Calculated properties

- titanium dioxide(B), shear strain of +2.25% between the [001] and [010] directions: GFN1-xTB (tight binding) (remark: doubtful) directionally averaged hole effective mass (harmonic mean) 2.769 m0 [expt.: unstrained TiO2 (anatase, I41/amd): hole mass 0.8 m_e]
- Tl2TeS4 [C2/m]: PBEsol+D3(BJ) directionally averaged hole effective mass (harmonic mean) 0.484 m0
- Sc2Se2Te [Immm], +0.5% (001) biaxial strain: LDA (remark: doubtful: the gap is so narrow that the bands may be inverted) directionally averaged hole effective mass (harmonic mean) 0.200 m0
- Zn4Cd6SeSTe8 [P1], -0.5% (001) biaxial strain: PBEsol directionally averaged hole effective mass (harmonic mean) 0.160 m0, strain energy 0.370 meV per atom, direction-averaged in-plane stress σ_ip (positive for tension) -0.319 GPa
- SrPb2Te2Se [Immm]: GLLB-SC directionally averaged hole effective mass (harmonic mean) 0.230 m0
- C10H22MnN4O16P4 [P-1], at 7.5 GPa: HSEsol (remark: doubtful) directionally averaged hole effective mass (harmonic mean) 8.791 m0
- ordered Mg0.8Hg0.2Se [R-3m]: PBEsol (remark: doubtful: the gap is so narrow that the bands may be inverted) directionally averaged hole effective mass (harmonic mean) 0.465 m0
- TlGaF6 [R-3], -1.5% (0001) biaxial strain: r2SCAN (remark: doubtful) directionally averaged hole effective mass (harmonic mean) 2.704 m0